At the transition-state theory on HSE06-D3(BJ)//r2SCAN+rVV10 with a CCSD(T) cluster correction level, the etch step (*Si)2(*SiCl)SiCl + H2O(g) → (*Si)2(*SiCl)Si(OH) + HCl(g) (H2O replacing Cl) on Cl-Si(100) surface (2×1, 1 Cl on each dimer atom) (supercell cross-section 1.18 nm²) (remark: r2SCAN+rVV10 missed its lab check on barriers) shows a log10 of the rate of crossing the barrier in s⁻¹ (from the gas at 1 Torr, per free site, 25 °C) of -9.4, a log10 of the rate of crossing the barrier in s⁻¹ (from the gas at 1 Torr, per free site, 250 °C) of -4.6, a log10 of the rate of crossing the barrier in s⁻¹ (from the gas at 1 Torr, per free site, 600 °C) of -1.9, a log10 of the rate constant of crossing the barrier in s⁻¹ (from the adsorbed state, 25 °C) of -3.3 and a log10 of the rate constant of crossing the barrier in s⁻¹ (from the adsorbed state, 250 °C) of 3.2.
According to LAK on r2SCAN geometries, a Zn atom (bonded to 4 O at 1.87 to 2.17 Å) in amorphous In-Zn-O with In:Zn = 1:1 (quenched sample no. 4, free of defects) (remark: such values missed their lab check; a learned potential made the glass; the sign means little, as η is near 1) has a quadrupole coupling C_Q of ⁶⁷Zn of 23.7 MHz.
At the r2SCAN+rVV10 level, polar Pca2₁ Hf₀.₅Zr₀.₅O₂ containing Lu on 18.8% of cation sites together with compensating O-site vacancies on 4.69% of O sites (zero external stress, random alloy modelled by one Hf₁₃Zr₁₃Lu₆O₆₁ SQS) (remark: the polar phase is strongly distorted) shows a volume per cation site of 34.04 Å³ and a mean polar displacement of the anions from their fluorite sites of 0.191 Å.
At the PBE0-D3(BJ) level, the gas-phase reaction InMe2(NHiPr) → InMe2(NH2) + propene (remark: not checked against measurements) shows a reaction enthalpy at 298 K of 74.2 kJ/mol and a reaction entropy at 298 K and 1 bar of 183 J/(mol K).
According to r2SCAN+rVV10, a free-standing (110) film of 8 cation layers cut from polar orthorhombic (Pca21) HfO2 (polar axis c, with 3 × (O added as a peroxide) on each face per 36 Å² cell) (remark: not checked against measurements) has a polar displacement in the film's middle as a share of the bulk's (along the bulk's direction) of 94 %, a polar displacement of the cations relative to the anions in the film's middle (in-plane magnitude) of 0.271 Å and a polar displacement of the cations relative to the anions in the film's middle (out-of-plane magnitude) of 0.002 Å.
At the r2SCAN molecular dynamics level, one impact of a neutral 6.8 eV Xe atom on uncovered Pt(111) substrate (target at 0 K, bombarded at 30° to the normal, line of incidence 1.11 and 1.77 Å from two Pt atoms in the top surface plane, when the incident particle experiences the largest force) (remark: one trajectory, not a mean) shows a force on the projectile of 11.8 eV/Å, a distance from the projectile to the nearest Pt atom of 2.18 Å, a depth of the projectile (below the host's highest atom, negative above it) of -1.61 Å and a kinetic energy of the projectile of 1.40 eV.
According to r2SCAN, a Ga atom (bonded to 5 O; 2.33 Å from the defect) at interstitial H (charge -1; as a hydroxyl; nearest metals Ga at 2.3 Å, In at 2.4 Å, In at 2.6 Å, Zn at 2.7 Å and In at 2.9 Å) in non-crystalline In–Ga–Zn oxide with [In]:[Ga]:[Zn] = 2:1:2 (remark: such values missed their lab check; a learned potential made the glass; metals trap two of the electrons, and in HSE06 such forms are almost never as stable as charge +1) has a quadrupole coupling C_Q of ⁷¹Ga of -38.5 MHz and a field-gradient asymmetry η of 0.26.
According to r2SCAN+rVV10//rev-vdW-DF2, Co(CH₂CHCH₂)* + H* → Co* + CH₃CHCH₂* on an Si-terminated CoSi₂(111) slab (remark: this method puts whole depositions too far uphill) has a reaction energy (each species adsorbed separately) of 0.41 eV.
According to r2SCAN+rVV10//rev-vdW-DF2, an adlayer of CH on Ni/Si-terminated NiSi(111) (1.16 nm² cell) (remark: not checked against measurements) has a mean formation energy per adsorbate (0.9 per nm², against CH4(g) and H2(g)) of 0.95 eV, a mean formation energy per adsorbate (3.5 per nm², against CH4(g) and H2(g)) of 1.08 eV and a mean formation energy per adsorbate (5.2 per nm², against CH4(g) and H2(g)) of 1.06 eV.
According to transition-state theory on ωB97M-V//r2SCAN+rVV10, the reaction O-H* + MoO2Br2 → O-MoO2Br* + HBr on amorphous Ta₂O₅ surface bearing 4.7 OH groups per nm² (1.27 nm² slab cell, gas phase at 10 Pa) (remark: r2SCAN+rVV10 missed its lab check on sticking probabilities; a lower path may exist; includes a surface proton's move; one patch of a glass that a learned potential made; the slab has a lower form; with estimated vibrations) has a Arrhenius activation energy of the reaction from the adsorbed state (250 °C) of 0.59 eV and a log10 of the rate constant of the reaction from the adsorbed state in s⁻¹ (250 °C) of 7.8.
At the r2SCAN+rVV10 level, monoclinic HfO₂ of space group P21/c doped with Ta at a 12.5% cation-site fraction and N at a 6.25% anion-site fraction (zero external stress, random alloy modelled by one Hf₂₈Ta₄O₆₀N₄ SQS) shows a mean static permittivity (at fixed strain) of 18.8, a lowest principal static permittivity (at fixed strain) of 15.2, a middle principal static permittivity (at fixed strain) of 20.3 and a highest principal static permittivity (at fixed strain) of 20.9.
At the transition-state theory on r2SCAN+rVV10 level, the reaction [C6H13S]* + MoCl5 → Cl* + [C6H13S]MoCl4 at a full inhibitor layer of hexanethiol (bound by HexSH → C6H13S* + ½ H2; 6.1 per nm²), less one molecule per cell, on bare (110) face of tungsten (1.48 nm² slab cell, gas phase at 10 Pa) (remark: not checked against measurements; each molecule is taken to wait as the bound ion; from a constrained structure, not a true saddle; the adsorbed precursor is ionized, so this holds only at about one per cell; the reference layer relaxed to a lower form; the top may be a constrained point on the way into the layer; with estimated vibrations) shows a log10 of the net rate per site in s⁻¹, ignoring competing reactions (250 °C) of -27.0, a log10 of the net rate per site in s⁻¹, ignoring competing reactions (400 °C) of -16.3 and a log10 of the net rate per site in s⁻¹, ignoring competing reactions (550 °C) of -9.6.
At the RPBE level, a Taᵢ center in Si1 Ta2 (I4/mcm, #140) (remark: not checked against measurements; its lowest form is Ta on Si's site plus Si interstitial) shows an effective formation energy (stoichiometric crystal at 300 °C) of 6.94 eV and a binding energy (positive if they attract) (Ta on Si's site and Si interstitial) of 1.35 eV.
According to rev-vdW-DF2, the reaction MoCl4* → MoCl3* + Cl* on Mo(110) (remark: this method missed its lab check; the barrier may be too low, as DFT didn't follow the whole path; it probably has a faster way to split; the top lies below the separated reactants or products) has an activation barrier from the adsorbed reactant of 0.17 eV and an energy of the transition state relative to the gas-phase reactant of -5.58 eV.
At the RPBE level, Al1 N1 (P6₃mc, #186) (wurtzite, (0001)[1-100] shear, all other stress components relaxed) shows a true shear stress (at 21% shear strain) of 17.7 GPa, a true shear stress (at 24.5% shear strain) of 19.0 GPa, a true shear stress (at 28% shear strain) of 19.6 GPa, a true shear stress (at 31.5% shear strain) of 19.5 GPa and a true shear stress (at 35% shear strain) of 17.5 GPa.
According to HSE06 on r2SCAN+rVV10 geometries, layered hexagonal (held flat) AlN with Hf on 12.5% of the cation sites and compensating vacancies on 4.17% of the cation sites (stress-free, one quasi-random Al40Hf6N48 cell) (remark: not checked against measurements) has an energy relative to the wurtzite phase of 135.2 meV per formula unit.
According to ωB97M-V//ωB97X-D3(BJ), gaseous Sn(O)H (name: hydridooxotin) (remark: spin-contaminated) has a change in the cation's energy on relaxing from the neutral's geometry (the cation is rearranged) of -5.03 eV.
At the PBEsol level, the band of the umbrella of CH3 bonded to C (mixed with the wag of CH2 bonded to C and N; 3 modes per cell) at the reacting site after the step Ge-H* + Hf(NEtMe)4 → Ge-Hf(NEtMe)3* + HNEtMe on Ge(100)-(2×1)-H phase with all dimers doubly occupied as H–Ge–Ge–H (supercell cross-section 1.3 nm²) (remark: the product may have lower forms) shows a harmonic wavenumber (intensity-weighted mean) of 1337 cm-1.
At the r2SCAN+rVV10 level, a wurtzite Al₀.₆₇Sc₀.₃₃N(0001) capacitor with Ru(0001) electrodes under short-circuit boundary conditions (thickness: 6 cation planes, alloy ordering: zigzag chains of the minority cation, electrodes: hcp Ru strained to the film, model: abrupt, single-domain) (remark: not checked against measurements) shows a lower principal strain of the electrode to fit the film (positive if tensile) of 0.3 % and a higher principal strain of the electrode to fit the film (positive if tensile) of 0.8 %.
According to B2GP-PLYP-D3(BJ)//ωB97X-D3(BJ), gaseous GeF(NH2)2 (name: diamidofluorogermanium) (remark: not checked against measurements) has a vertical ionization energy of 8.54 eV, an adiabatic ionization energy of 7.06 eV, a vertical electron affinity of 1.34 eV, an adiabatic electron affinity of 2.11 eV and an anion vertical detachment energy of 2.99 eV.
According to PBE0-D3(BJ) on r2SCAN+rVV10 geometries, the reaction Si-O + HBr → Si-Br + H-O of one molecule with one Si-O bond in organosilicate glass (SiCOH) with 25% of its bridges as Si-CH₂-Si (Si₃₂C₁₆O₄₈H₃₂ model) (one representative site, d(Si–O) = 1.62 Å, ∠Si–O–Si = 144°, attacked Si bound to 4 O, leaving O to 2 Si) (remark: not checked against measurements; the glass is a bond-switching model) has an energy of the molecule beside the bond before it reacts (relative to the free gas and the empty glass) of 0.23 eV.
According to transition-state theory on r2SCAN+rVV10, the reaction Ru(dmbd)(CO)3 → Ru(dmbd)(CO)2* + CO* (Ru(dmbd)(CO)3 = tricarbonyl(2,3-dimethylbutadiene)ruthenium) at a full inhibitor layer of trimethoxy(propyl)silane (bound by Si(nPr)(OMe)3 → SiC5H13O2* + CH3O*; 1.7 per nm²) on TiN (100), bare (1.78 nm² slab cell, gas phase at 10 Pa) (remark: not checked against measurements; an unconfirmed saddle; with estimated vibrations) has a log10 of the reverse rate constant in s⁻¹ (250 °C) of 6.0.
According to ωB97M-V//ωB97X-D3(BJ), the gas-phase dissociation MoCpF⁺ → MoCp⁺ + F (remark: not checked against measurements) has a dissociation energy at 0 K of 5.56 eV.
At the LAK on r2SCAN geometries level, a Zn atom (bonded to 5 O at 2.02 to 2.37 Å) in non-crystalline In–Ga–Zn oxide with [In]:[Ga]:[Zn] = 2:1:1 (quenched sample no. 6, free of defects) (remark: such values missed their lab check; a learned potential made the glass) shows a quadrupole coupling C_Q of ⁶⁷Zn of -10.7 MHz.